Computed values

According to DFT-r2SCAN, KLaF4 (space group Pnma) has a distance to the next valence band of 0.00 eV. At the DFT-r2SCAN level, orthorhombic Sn$_{3}$Ba$_{4}$O$_{10}$ (space group Cmce) shows a distance to the next valence band of 0.00 eV. According to r²SCAN+rVV10, triclinic C$_{10}$H$_{8}$N$_{2}$O$_{2}$S (space group P-1) has a distance to the next valence band of 0.06 eV. At the r²SCAN+rVV10 level, tetragonal AuRb$_{5}$Cl$_{4}$ (space group I4/mmm) shows a distance to the next valence band of 1.08 eV. At the r²SCAN+rVV10 level, Ag2AuPSe4 (space group I-4) shows a distance to the next valence band of 0.00 eV. At the r²SCAN+rVV10 level, monoclinic C$_{6}$H$_{4}$Br$_{2}$O$_{2}$S (space group Cc) shows a distance to the next valence band of 0.00 eV. At the DFT-r2SCAN level, orthorhombic Mg$_{3}$La$_{2}$SiP$_{6}$ (space group Pnma) shows a distance to the next valence band of 0.00 eV. At the DFT-r2SCAN level, perovskite potassium zinc fluoride shows a distance to the next valence band of 0.00 eV. According to r²SCAN+rVV10, triclinic C$_{12}$H$_{11}$IO (space group P-1) has a distance to the next valence band of 0.01 eV. At the r²SCAN+rVV10 level, HgSnCl2 (space group R-3m) shows a distance to the next valence band of 1.38 eV. According to r²SCAN+rVV10, Cs2CePm2Se6 (space group C2/m) has a distance to the next valence band of 0.00 eV. At the DFT-r2SCAN level, tetragonal Pb$_{2}$Cs$_{3}$F$_{7}$ (space group I4/mmm) shows a distance to the next valence band of 0.48 eV.